First-principles data

Sr2Sc2O5 (C2/m); DFT (r2SCAN); ΔH_f -3.4 eV/atom
ordered Hf₀.₅Ti₀.₅NbSi₄ (P2, monoclinic); rev-vdW-DF2; ΔH_f -0.5 eV/atom
C₁₂H₁₀S₂ (P2₁/c, monoclinic); r²SCAN+D4; ΔH_f 0.1 eV/atom
Ga₂TeSe₂ (P1, triclinic); DFT-PBEsol; ΔH_f -0.5 eV/atom
ordered SnZnSe₀.₂₅S₀.₂₅Te₁.₅ (P1̄, triclinic); DFT-PBEsol; ΔH_f -0.2 eV/atom
ZnPd₅ (C2/m, monoclinic); hybrid DFT (HSE06); ΔH_f -0.3 eV/atom
ordered PbHgS₀.₅Te₁.₅ (P3m1, trigonal); LAK (remark: doubtful: it includes the strain energy of another functional's geometry); ΔH_f -0.2 eV/atom
RhCoTa₄ (F4̄3m, cubic); hybrid DFT (HSE06) (remark: not the ground state; doubtful); ΔH_f 0.7 eV/atom
BiAg₃O₄ (P1, triclinic); DFT-PBEsol (remark: doubtful); ΔH_f -0.3 eV/atom
OsF₂I₂ (Cmmm, orthorhombic); DFT (LDA) (remark: doubtful: it includes the strain energy of another functional's geometry); ΔH_f -1.1 eV/atom
PbZnY (P6₃/mmc, hexagonal); DFT (r2SCAN); ΔH_f -0.6 eV/atom
BiIn₂LaTe₄ (P2/m, monoclinic); DFT (r2SCAN); ΔH_f -0.7 eV/atom
BiK₅O₅ (C2/m, monoclinic); DFT (r2SCAN); ΔH_f -1.4 eV/atom
HfCuNS (R3̄m, rhombohedral); DFT (r2SCAN); ΔH_f -1.3 eV/atom
alpha-Bi₂SeO₅ (Aem2, orthorhombic); DFT-PBEsol (remark: doubtful: it includes the strain energy of another functional's geometry); ΔH_f -1.0 eV/atom; vs experiment: formation enthalpy -959.49 kJ/mol (298.15 K, solution reaction calorimetry)
MnCoPtNi (Pmmm); AM05; ΔH_f -0.1 eV/atom
RuK₂I₆ (Fm3̄m, cubic); DFT-PBEsol; ΔH_f -0.9 eV/atom
NiNa₄O₄ (C2/m, monoclinic); DFT (r2SCAN); ΔH_f -1.3 eV/atom
PbAgSeF (P4/nmm, tetragonal); DFT (LDA) (remark: doubtful: it includes the strain energy of another functional's geometry); ΔH_f -1.1 eV/atom
Ir₃Ca₂As₄ (P4mm, tetragonal); hybrid DFT (HSE06) (remark: doubtful: it includes the strain energy of another functional's geometry); ΔH_f -0.7 eV/atom
Co5Ag3 (Pmm2); DFT-PBEsol; ΔH_f 0.4 eV/atom
Ag₃SCl₂ (Immm, orthorhombic); DFT (LDA) (remark: doubtful: it includes the strain energy of another functional's geometry); ΔH_f -0.3 eV/atom
AgAu₈ (I4/mmm, tetragonal); PET-OMat-S (machine-learned potential); ΔH_f 0.0 eV/atom
CaMgTa4O10 (Amm2); vdW-DF-cx (remark: doubtful: it includes the strain energy of another functional's geometry); ΔH_f -2.7 eV/atom